Simulation summary

When cinnabar-type HgTe is calculated with DFT-r2SCAN, the elastic constant C44 is 14.96 GPa, the Poisson's ratio (Hill average) is 0.206, the longitudinal speed of sound in a polycrystal is 1.776 km/s, the transverse speed of sound in a polycrystal is 1.081 km/s and the elastic Debye temperature is 111.1 K. As measured, HgTe (F-43m) has a Poisson's ratio of 0.35 (290 K, Hill average from single-crystal stiffnesses), a longitudinal speed of sound of 2.76 km/s (298 K) and a Debye temperature of 147.5 K (calorimetric, limit T to 0 K).